DFT results

TiFe2Co5 in Pbam by DFT (r2SCAN) -> mean formation energy of a set of vacancies 1.31 eV